Computed values

## Ge$_3$Si$_4$C$_3$ (Cm), neutral silicon monovacancy (next to 2 C), 30-atom supercell, elemental reference states
SevenNet-l3i5 (machine-learned potential) results
remark: doubtful: a label or description may not fit the structure that was computed
defect formation energy: -0.13 eV

## TaNi$_2$Al$_3$ (P4/mmm), neutral native aluminum interstitial, 24-atom supercell, elemental reference states
hybrid DFT (HSE06) results
remark: doubtful: it includes the strain energy of another functional's geometry
defect formation energy: 5.39 eV